First-principles data

Mn4GaAl (Cmmm, No. 65), (001) biaxial strain, ε = -1.2%
functional: HSE06
N(E) within ~0.2 eV of EF: 0.557 states/eV per atom
strain energy per atom: 4.914 meV atom⁻¹
average in-plane stress (σxx + σyy)/2 (tensile > 0): -5.994 GPa

SrCuSbF (P4/nmm, No. 129)
functional: PBEsol
N(E) within ~0.2 eV of EF: 0.229 states/eV per atom
modulus of rigidity (Hill average): 25.74 GPa
VRH Young's modulus: 67.51 GPa
elastic modulus C11: 86.35 GPa
elastic modulus C12: 52.86 GPa
elastic modulus C13: 46.66 GPa